DFT results

| Compound | Space group | Case | Theory | Result |
|---|---|---|---|---|
| ScMnCo2C | P2/m, no. 10 | V(C)^{0}, 30-atom cell | r2SCAN | electronic density of states near the Fermi level (within about 0.4 eV) 0.614 states/eV per atom; spin polarisation near the Fermi level -6.01 %; total magnetic moment per cell 27.53 μ_B; highest spin moment of any atom 3.041 μ_B |
| BaSrGa2Al2 | P4mm, no. 99 | V(Ga)^{0} (site 2 of 2), 24-atom cell | M06-SX | electronic density of states near the Fermi level (within about 0.4 eV) 0.301 states/eV per atom |
| Mg20NiRh15Bi4 | I4mm, no. 107 | - | r2SCAN | electronic density of states near the Fermi level (within about 0.4 eV) 0.454 states/eV per atom |
| W4Mo | I4/m, no. 87 | V(W)^{0}, 25-atom cell | HLE17 | electronic density of states near the Fermi level (within about 0.4 eV) 0.596 states/eV per atom |